{"formula": "ZrTe5 (zirconium pentatelluride)", "sg": "Cmcm", "case": "+1.5% [001]/[010] shear strain", "xc": "SCAN+rVV10", "E(ε) − E(0) [meV/atom]": 0.035, "tangential stress [GPa]": 0.015}
{"formula": "Fe4ZnGaN2", "sg": "P-6m2", "xc": "MS0", "remark": "doubtful: it includes the strain energy of another functional's geometry", "formation energy [eV atom⁻¹]": 0.03}
{"formula": "SrZn4Ge3", "sg": "P4/mmm", "xc": "hybrid DFT (HSE06)", "computed band-gap energy [eV]": 0.00}
{"formula": "Ca2LiGa3Al4", "sg": "P-4m2", "xc": "hybrid DFT (HSE06)", "remark": "doubtful: it includes the strain energy of another functional's geometry", "formation energy [eV atom⁻¹]": -0.33}
{"formula": "CsK3S2", "sg": "Ibam", "xc": "SCAN", "remark": "doubtful: it includes the strain energy of another functional's geometry", "energy per atom referenced to the P-4m2 atomic arrangement [meV/atom]": -12.52}
{"formula": "Hf3RhCo2Al3", "sg": "P-62m", "xc": "DFT (PBEsol)", "frequency of the lowest Γ-point optical mode (negative values denote imaginary frequencies) [cm⁻¹]": 97.86}
{"formula": "ZrTiSnS6", "sg": "R-3", "case": "R-3 order with 100% unlike pairs", "xc": "r²SCAN+D3(BJ)", "formation energy [eV atom⁻¹]": -1.27}
{"formula": "Lu3Co2Zn", "sg": "P4/mmm", "xc": "DFT (PBEsol)", "bulk modulus K [GPa]": 95}
{"formula": "Ca2MnSe3", "sg": "Cmcm", "case": "ferromagnetic configuration", "xc": "GW (G₀W₀@HSE06)", "computed band-gap energy [eV]": 2.98}
{"formula": "InGeBi", "sg": "Cm", "xc": "optB86b-vdW", "remark": "doubtful: it includes the strain energy of another functional's geometry", "formation energy [eV atom⁻¹]": 0.12}
{"formula": "Ba4Zr3Te10", "sg": "I4/mmm", "xc": "vdW-DF2", "remark": "doubtful: it includes the strain energy of another functional's geometry", "formation energy [eV atom⁻¹]": -1.20}
{"formula": "ScTiMn2", "sg": "P4/mmm", "xc": "DFT (PBEsol)", "atomic volume [Å³/atom]": 14.3}
{"formula": "YTeS", "sg": "Cm", "xc": "DFT (r2SCAN)", "remark": "doubtful", "average electron effective mass [m_0]": 0.58}
{"formula": "VAu3", "sg": "I4/mmm", "xc": "MACE-MPA-0 (machine-learned potential)", "remark": "not the ground state", "frequency of the lowest Γ-point optical mode (negative values denote imaginary frequencies) [cm⁻¹]": 78.99}
{"formula": "TiNb11", "sg": "Cmmm", "case": "-1% uniaxial strain along [100]", "xc": "hybrid DFT (HSE06)", "atomic volume [Å³/atom]": 17.7}
{"formula": "Co7Ag", "sg": "Fm-3m", "case": "on the lattice of Rh7Ag", "xc": "DFT (PBEsol)", "net magnetization [μB/atom]": 1.56}
{"formula": "Sc4PtCu2Ga", "sg": "R-3m", "xc": "r²SCAN+rVV10", "mean density of states in a window of roughly ±0.2 eV centred on E_F [states/eV per atom]": 0.646}
{"formula": "Cd2Hg2ZnSe5", "sg": "I-4m2", "case": "-1% [001] uniaxial strain", "xc": "DFT (r2SCAN)", "computed lowest direct bandgap [eV]": 0.301}
{"formula": "Si2CN4", "sg": "Aea2", "case": "-4.5% biaxial strain in (010), no Poisson relaxation", "xc": "PET-OMat-S (machine-learned potential)", "E(ε) − E(0) [meV/atom]": 33.66, "direction-averaged in-plane stress σ_ip (positive for tension) [GPa]": -8.821}
{"formula": "PdHF6", "sg": "C2/m", "case": "+1.5% biaxial strain in the (001) plane, other dimensions held", "xc": "rev-vdW-DF2", "E(ε) − E(0) [meV/atom]": -0.532, "direction-averaged in-plane stress σ_ip (positive for tension) [GPa]": 0.541}
{"formula": "Li3TeS3F", "sg": "R3m", "xc": "DFT (r2SCAN)", "atomic volume [Å³/atom]": 20.4}
{"formula": "Sr2VGeO6", "sg": "Fm-3m", "case": "+1.5% shear strain between [001] and [110]", "xc": "DFT (r2SCAN)", "mean distance to the closest neighbouring atom [Å]": 2.061, "shortest O nearest-neighbour distance [Å]": 1.896, "longest O–X distance (X = first-shell neighbor) [Å]": 1.938}
{"formula": "MgCdC2N4", "sg": "R-3m", "case": "at the lattice parameters of MgZnC2N4", "xc": "evGW0@r²SCAN", "computed band-gap energy [eV]": 5.30}
{"formula": "4H-silicon carbide", "case": "+4.5% [1-100]/[11-20] shear strain", "xc": "hybrid DFT (HSE06)", "average electron effective mass [m_0]": 0.34, "experiment": "unstrained SiC (4H, P63mc): electron mass = 0.36 m_e (conductivity)"}